Computed values

We ran r2SCAN+rVV10//rev-vdW-DF2 on the reaction Ir(hfac)(CO)2* + O* → Ir(CF3C(O)CC(CF3)O)(CO)2* + OH* on Ir(100) (hfac: hexafluoroacetylacetonate) (remark: the same calculation in rev-vdW-DF2 missed its lab check) and found that its activation barrier from the separately adsorbed reactants is 1.14 eV. When Ru_i in InAlP2 [P-4m2] (with the pure elements as reservoirs) is calculated with r2SCAN with HSE06 band edges (remark: a lower state may be missing; not checked against measurements), the formation energy with Fermi level in mid gap is 2.71 eV and the most stable charge with Fermi level in mid gap is 0.00 e. We ran r2SCAN meta-GGA on an O atom (bonded to 1 In and 2 Zn; 3.43 Å from the defect) at an O vacancy (charge +2; the missing O was bonded to 1 In and 3 Zn; nearest metals In at 1.9 Å, Zn at 2.2 Å, Zn at 2.6 Å, Zn at 3.0 Å and Zn at 3.3 Å) in amorphous ternary oxide containing indium and zinc in a mole ratio of 1 to 1 (remark: such values missed their lab check; a learned potential made the glass; includes a lasting rearrangement of the glass) and found that its quadrupole coupling C_Q of ¹⁷O is 3.79 MHz and its field-gradient asymmetry η is 0.58. When B_Al-N_i in aluminum nitride (charge 0, spin 1/2, about Cs symmetry, nucleus: Al with 4 N at 1.88 to 1.91 Å, 4.21 Å from the atom with the most spin, mean of 2 alike) is calculated with HSE06 hybrid DFT (remark: the isotropic part lacks core polarization), the isotropic ²⁷Al hyperfine coupling a is 4.91 MHz and the axial ²⁷Al hyperfine coupling b (A∥ = a + 2b) is 0.58 MHz. We ran r2SCAN+rVV10 on rescaled rev-vdW-DF2 geometries on substitutional Pt at the Si site 0.7 Å below the Si/Ti-terminated TiSi(210) surface (axes b < c < a) (remark: the same calculation in rev-vdW-DF2 missed its lab check on pure metals) and found that its substitution energy (Pt taken from solid Pt, Si returned to solid Si) is 0.12 eV and its segregation energy (from the like site 5.0 Å deep, negative if this site is favored) is -0.30 eV. When (Be, Si)-codoped w-GaN with Be on 12.5% and Si on 12.5% of cation sites (stress-free, one quasi-random Ga36Be6Si6N48 cell, lowest unconstrained path found for polarization reversal in 48 formula units) is calculated with DFT-LDA (remark: not checked against measurements), the switching barrier is 100.2 meV per formula unit. When Si_Y-Vac_O in cubic yttrium oxide [Ia-3] (charge +3, C1 symmetry) is calculated with PBEsol at r2SCAN's lattice, the mean distance from Si to 4 O neighbours (for the defect's Si) is 1.693 Å. We ran rev-vdW-DF2 on adsorbed Al(C2H5)3 on the aluminum-terminated (100) surface of RuAl already bearing 7.4 CO per square nanometer (1.07 nm² cell) (remark: this method missed its lab check on clean surfaces; the layer rearranges into a lower form than its reference; it binds differently on the clean surface) and found that its change in adsorption energy from the clean surface (positive if weaker) is 0.49 eV. When a surface Ru atom (bonded to 9 Ru, and to O of the adsorbate; 1.1 Å below the adsorbate-free surface's top heavy atom) beside intact adsorbed WOCl4 on Ru(0001)-(2×2) with 0.25 ML of O in hcp sites (coverage 0.99 per nm²) is calculated with r2SCAN ΔSCF on r2SCAN+rVV10 geometries (remark: its lab check passed, but had no case like this; at best metastable, as a reacted form is lower), the core-level Ru 3d5/2 binding energy (from the Fermi level, calibrated to one measured line) is 279.65 eV, the core-level Ru 3d5/2 binding-energy shift (relative to the substrate's own line) is -0.34 eV, the initial-state part of the Ru 3d5/2 shift (relative to the substrate's own line) is -0.27 eV and the final-state (screening) part of the Ru 3d5/2 shift (relative to the substrate's own line) is -0.07 eV. We ran rev-vdW-DF2 on the band of the Mo-N stretch of N bonded to two C and Mo (mixed with the skeletal bend at Mo bonded to three N and Si; symmetric N-C stretch of CH3 bonded to N; one mode per cell) at the reacting site after the step Si-H* + Mo(NtBu)2(NMe2)2 → Si-Mo(NtBu)2(NMe2)* + HNMe2 on H–Si(100)(2×1) with one Si–H bond per dimer atom (1.2 nm² cell) (remark: the product may have lower forms) and found that its mean length of the stretching bonds is 1.958 Å. When a surface W atom (bonded to 10 W, and to Cl and Ti of the adsorbate; level with the adsorbate-free surface's top heavy atom; one of 4 alike) beside intact adsorbed TiCl4 on bare W(110) (coverage 0.88 per nm²) is calculated with PBEsol ΔSCF on r2SCAN+rVV10 geometries (remark: its lab check passed, but had no case like this; at best metastable, as a reacted form is lower), the core-level W 4f7/2 binding energy (from the Fermi level, calibrated to one measured line) is 31.23 eV and the core-level W 4f7/2 binding-energy shift (relative to the substrate's own line) is -0.16 eV. When La_Al-Zn_Al in sapphire (alumina) (charge -1) is calculated with r2SCAN meta-GGA (remark: such values missed their lab check), the initial-state O 1s binding-energy shift from the perfect crystal (one atom 1.3 Å from the defect's centre) is -1.19 eV, the initial-state O 1s binding-energy shift from the perfect crystal (one atom 1.8 Å from the defect's centre) is -0.25 eV, the initial-state O 1s binding-energy shift from the perfect crystal (one atom 2.1 Å from the defect's centre) is -0.67 eV, the initial-state O 1s binding-energy shift from the perfect crystal (one atom 2.5 Å from the defect's centre) is -0.03 eV, the initial-state O 1s binding-energy shift from the perfect crystal (one atom 2.7 Å from the defect's centre, the lower in value of 2 sorts there) is -0.75 eV and the initial-state O 1s binding-energy shift from the perfect crystal (one atom 2.7 Å from the defect's centre, the higher in value of 2 sorts there) is -0.66 eV. We ran HSE06 on r2SCAN geometries on an O atom (bonded to 2 In and 1 Ga; 3.70 Å from the defect) at interstitial H (charge -1; as a hydroxyl; nearest metals Ga at 2.3 Å, In at 2.7 Å, In at 2.8 Å, In at 2.9 Å and In at 3.1 Å) in amorphous ternary oxide containing indium and gallium in a mole ratio of 3 to 1 (remark: such values missed their lab check; a learned potential made the glass; metals trap two of the electrons, and in HSE06 such forms are almost never as stable as charge +1; includes a lasting rearrangement of the glass) and found that its quadrupole coupling C_Q of ¹⁷O is 5.78 MHz. When the etch step (*GeH)(*Si)2Si(OH) + HF(g) + H2O(g) → (*GeH)(*Si)SiF(OH) + *SiH + H2O(g) (HF breaking the Si-Si back bond, with H2O as the proton's relay) on (OH + H)/Si0.5Ge0.5(100) (one Si–OH and one Ge–H per dimer, alternate sides of the row) (at the Si that starts bonded to O at 1.66, Si at 2.35, Si at 2.36 and Ge at 2.47 Å, whose 2.35 Å bond breaks, 1.22 nm² cell) is calculated with r2SCAN+rVV10 (remark: one random arrangement of the alloy; other bonds change too), the change in the cell's outward dipole (after the step, with any gaseous product gone, from the surface before the step) is -0.08 e Å. We ran binary-encounter-Bethe (BEB) theory on G0W0 levels//ωB97X-D3(BJ) on gaseous PdMe (name: methylpalladium) (remark: not checked against measurements) and found that its electron-impact ionization rate coefficient (Maxwellian electrons, kT = 2 eV) is 7.2e-16 m³/s, its electron-impact ionization rate coefficient (Maxwellian electrons, kT = 3 eV) is 4.4e-15 m³/s, its electron-impact ionization rate coefficient (Maxwellian electrons, kT = 5 eV) is 2.2e-14 m³/s and its electron-impact ionization rate coefficient (Maxwellian electrons, kT = 10 eV) is 9.3e-14 m³/s. When an O atom (bonded to 2 Ga and 1 Zn at 1.82 to 2.04 Å) in amorphous Ga-Zn oxide (Ga:Zn = 2:1) (defect-free, quenched sample 7) is calculated with HSE06 on r2SCAN geometries (remark: such values missed their lab check; a learned potential made the glass), the quadrupole coupling C_Q of ¹⁷O is 6.89 MHz. When Au on In's site in InAl3As4 [P-43m] (an ordered alloy) is calculated with r2SCAN with HSE06 band edges, the zero phonon line (hole capture at charge -2) is 1.21 eV, the relaxation energy (hole capture at charge -2) is 0.16 eV, the mean phonon energy (hole capture at charge -2) is 27 meV, the lower bound on the Huang Rhys factor (hole capture at charge -2) is 6.0, the classical barrier to nonradiative capture (hole capture at charge -2) is 1.66 eV and the emission width at 300 K (hole capture at charge -2) is 0.23 eV. We ran HSE06 hybrid DFT on Lu on Hf's site next to Y on Hf's site in monoclinic HfO2 [P21/c] (charge -1, spin 1/2, about C1 symmetry, nucleus: Y with 7 O at 2.17 to 2.34 Å, part of the defect, 2.34 Å from the atom with the most spin) (remark: this charge is never the stable one) and found that its net spin on the atom (in its Voronoi cell) is -0.005 electrons, its net s spin on the atom (in its PAW sphere) is -0.001 electrons, its net p spin on the atom (in its PAW sphere) is -0.004 electrons and its net d spin on the atom (in its PAW sphere) is -0.007 electrons. When Mg_Ga-Vac_P in gallium phosphide (charge +1, spin 1/2, about C3v symmetry, nucleus: P with 4 Ga at 2.32 to 2.39 Å, 2.32 Å from the atom with the most spin, mean of 3 alike) is calculated with PBEsol on HSE06 geometries (remark: this charge is never the stable one), the net spin on the atom (in its Voronoi cell) is 0.018 electrons. We ran HSE06 ΔSCF on r2SCAN+rVV10 geometries on a surface O atom (bonded to 2 Ga, and to Al of the adsorbate; 0.4 Å above the adsorbate-free surface's top heavy atom) beside reacted AlMe2Cl (split into CH3AlCl (on Ga and O) and CH3 (on Ga)) on clean β-Ga2O3(010) slab (coverage 0.73 per nm²) (remark: its lab check passed, but had no case like this; the surface is metastable, as it has a lower form; other products may be lower) and found that its core-level O 1s binding energy (from the vacuum level of the adsorbate-free surface, calibrated to one measured line) is 537.79 eV and its core-level O 1s binding-energy shift (relative to the substrate's own line) is 1.50 eV. We ran r2SCAN meta-GGA on a substitutional chlorine impurity (Cl_O) in an amorphous oxide of In and Zn in the atomic ratio 1:3 (mean over sites, Fermi level at the conduction band minimum, against ½Cl2 and ½O2) (remark: a learned potential made the glass; not checked against measurements; some sites trap no further electrons) and found that its formation energy (charge +1) is 1.04 eV. When C2H5* dissociation to CH3* + CH2* on NiAl(100)-Al is calculated with r2SCAN+rVV10//rev-vdW-DF2 (remark: the same calculation in rev-vdW-DF2 missed its lab check), the activation barrier from the adsorbed reactant is 1.81 eV. We ran rev-vdW-DF2 on atomic H adsorbed on Mo(321) precovered with 3.0 (CH3)3CN per nm² (1.67 nm² cell) (remark: this method missed its lab check on clean surfaces; the layer has a lower arrangement that the search missed; the search may have missed a lower arrangement of the layer) and found that its formation energy (against H2(g)) is -0.86 eV. When an O atom (bonded to 1 In and 2 Ga; to 3 Ga without the defect; 2.56 Å from the defect) at interstitial H (charge -1; as H on metal; nearest metals Ga at 1.7 Å, Zn at 1.9 Å, Ga at 2.5 Å, Ga at 2.6 Å and Ga at 3.2 Å) in amorphous oxide with a metal composition of In:Ga:Zn = 1:4:1 is calculated with r2SCAN meta-GGA (remark: such values missed their lab check; a learned potential made the glass; usually not the lowest form at this charge), the quadrupole coupling C_Q of ¹⁷O is 5.26 MHz and the field-gradient asymmetry η is 0.61.